{"formula": "otherwise H-terminated Si(001)-2×1", "case": "band of the Ge-H stretch of GeH bonded to Ge and two Si (one mode per cell) at the reacting site after the step SnH4(g) → SnH3* + H* (at the two atoms of one dimer (bare Ge and bare Ge)), 2.4 nm² cell", "xc": "GGA-PBEsol", "remark": "the product may have lower forms", "mean bond distance of the stretching bonds [Å]": 1.547}
{"formula": "bare Al(111)", "case": "reaction MoCl4* → MoCl3* + Cl* (further dissociation; following MoCl5 → MoCl4* + Cl*; the grafted Mo is bonded to four Al of the surface), 1.10 nm² cell", "xc": "rev-vdW-DF2//r²SCAN+rVV10", "remark": "not checked against measurements; a higher saddle may lie on the way; other bonds change too; the saddle covers only part of the step; the saddle may be that of another motion", "activation barrier [eV]": 0.37, "reverse activation energy [eV]": 0.18}
{"formula": "gaseous Mo(O)H2⁻", "case": "doublet, anion of: dihydridooxomolybdenum", "xc": "ωB97X-D3(BJ)", "remark": "a ground state's spin is unsure", "vibrational zero-point energy [eV]": 0.360}
{"formula": "NiAl", "sg": "Pm-3m", "case": "tantalum dopant on a nickel site (TaNi)", "xc": "PBEsol + defect scattering theory", "remark": "not checked against measurements", "dilute-limit defect resistivity per at.% [μΩ cm per at.%]": 20.9}
{"formula": "gas-phase reaction Ti(NCO)(OMe)3 → Ti(OMe)3 + NCO", "xc": "a collision-limit estimate on ωB97M-V//PBE0-D3(BJ)", "remark": "not checked against measurements", "log₁₀ of the upper-bound high-pressure-limit rate coefficient in s⁻¹ at 200 °C": -24.6, "log₁₀ of the upper-bound high-pressure-limit rate coefficient in s⁻¹ at 300 °C": -16.7, "log₁₀ of the upper-bound high-pressure-limit rate coefficient in s⁻¹ at 400 °C": -11.2}
{"formula": "am-InGaZnO4", "case": "Zn atom (bonded to 4 O; 2.67 Å from the defect) at interstitial H (charge +1; as a hydroxyl; nearest metals Zn at 2.3 Å, Zn at 2.6 Å, Zn at 2.6 Å, Zn at 2.7 Å and Ga at 2.8 Å)", "xc": "r²SCAN", "remark": "such values missed their lab check; a learned potential made the glass", "⁶⁷Zn quadrupolar coupling constant C_Q [MHz]": 29.1, "asymmetry ηQ of the quadrupole coupling tensor": 0.33}
{"formula": "clean Si0.5Ge0.5(100)-p(2×2) with buckled dimers and adsorbed SiH2I2", "case": "coverage 0.82 per nm², intact", "xc": "r²SCAN+rVV10", "remark": "this method missed its lab check; one random arrangement of the alloy; at best metastable, as a reacted form is lower in r2SCAN+rVV10", "ΔE_ads (negative means binding) [eV]": -0.80}
{"formula": "Al(CH3)BrCl* → AlBrCl* + CH3* on Al/Sc-terminated Al3Sc(111)", "xc": "optB88-vdW//rev-vdW-DF2", "remark": "the same calculation in rev-vdW-DF2 missed its lab check", "Ea from the adsorbed reactant [eV]": 0.92, "apparent activation energy relative to the gas-phase reactant [eV]": -0.97}